* pseudomorphic Pd/V(100): r2SCAN+rVV10 lattice mismatch strain with respect to the film's own fcc (100) (positive for a film in tension) 8.2 %, epitaxial strain relative to bcc (100) at the same volume per atom (positive = tensile) -3.6 %